Calculated properties

formula & space group & case & method & calculated VBM–CBM gap [eV] \\
\hline
InGa$_2$Al$_3$P$_6$ & No. 6 & (010)-plane biaxial strain: +1% & HSE06@PBE & 2.13 \\
Ge8SSe7 & Pm & +1.5% biaxial strain in the (001) plane & LAK & 1.32 \\